Simulation summary

r²SCAN+U predicts that ordered Sr₀.₅Ca₀.₅MnO₃ [Cmmm] has an electron band mass of 0.45 m₀. r2SCAN predicts that IrCu₄Zn₅ [P4/mmm] has a stiffness coefficient c11 of 172 GPa, a stiffness coefficient c12 of 139 GPa, a stiffness coefficient c13 of 135 GPa, a stiffness coefficient c33 of 181 GPa, a stiffness coefficient c44 of 97.8 GPa and a stiffness coefficient c66 of 110 GPa. HSE06 gives K₂Pd(SCN)₄ [P2₁/c] a theoretical bandgap energy of 2.9 eV. r²SCAN shifted to the HSE06 gap predicts that Rb2Sn(OH)6 [R-3] has a long-wavelength refractive index of 1.60, an ε_∞ of 2.56, a 589 nm refractive index of 1.61, a Δn (long-wavelength limit) of 0.006, a birefringence at a wavelength of 589 nm of 0.006 and an Abbe value of 60. HSE06 gives K₂PaSe₃ [C2/m] a theoretical bandgap energy of 2.5 eV. r2SCAN gives NiPd3Si4 [P21/m] an ε_2 at 0.5 eV excluding the intraband (Drude) term of 36, an ε_2 at 0.75 eV excluding the intraband (Drude) term of 20, an ε_2 at 1 eV excluding the intraband (Drude) term of 17, an ε_2 at 1.25 eV excluding the intraband (Drude) term of 14, an ε_2 at 1.5 eV excluding the intraband (Drude) term of 14 and an ε_2 at 2 eV excluding the intraband (Drude) term of 18. r²SCAN+rVV10 gives BaAu₂BiP [P2₁/m] a mean imaginary part of the interband dielectric function from 800 to 2500 nm of 12. GW (G0W0@r²SCAN) predicts that ordered Hf₀.₅Zr₀.₅O₂ [P2₁/c] has a theoretical bandgap energy of 5.9 eV.